orthorhombic MgB2C2 in Pnnm, orthorhombic by DSH => calculated smallest direct gap 2.787 eV
rhombohedral BiRbK2F6 in R3, rhombohedral, +1% equibiaxial strain in (11-20) by MACE-MPA-0 (machine-learned potential) => energy relative to the unstrained cell 0.454 meV/atom, mean in-plane stress, positive in tension 0.320 GPa
InAl2P2Bi in I-4m2 by PET-OMat-S (machine-learned potential) => elastic constant C44 40.02 GPa, Poisson's ratio (Hill average) 0.267, longitudinal speed of sound in a polycrystal 4.603 km/s, transverse speed of sound in a polycrystal 2.595 km/s, elastic Debye temperature 288.6 K
BeZn5S6 in P3m1 by GGA-PBEsol => elastic Debye temperature 380.8 K
tetragonal Ga3Rh4Ge in P4/mmm, tetragonal by r²SCAN => lowest optical phonon at the zone centre (negative if imaginary) 55.47 cm⁻¹
rhombohedral ordered Cd0.8Mg0.2S0.8Se0.2 in R3m, rhombohedral, +1.6% equibiaxial strain in (11-20) by HSE => calculated smallest direct gap 1.685 eV
trigonal ZrHf2Se2Te4 in P3m1, trigonal, uniaxial [11-20] strain of +1.6% by rVV10 => calculated band gap 0.00 eV
cubic InPt4Ba in F-43m, cubic by GGA-PBEsol => volume 19.2 Å³ per atom
rhombohedral AlGa3BAs5 in R3m, rhombohedral by r²SCAN (remark: doubtful: the gap is so narrow that the bands may be inverted) => mean electron mass 0.09 electron masses
Ag2ZnSiS2Se2 in Fmm2 by r²SCAN (remark: without LO-TO splitting) => top optical phonon 468 cm⁻¹
rhombohedral Al5In2As6Sb in R3m, rhombohedral by GW (G0W0 from HSE06) (remark: doubtful) => calculated band gap 0.76 eV
monoclinic W4InScCu2O16 in C2, monoclinic by GGA-PBEsol => bulk modulus 136 GPa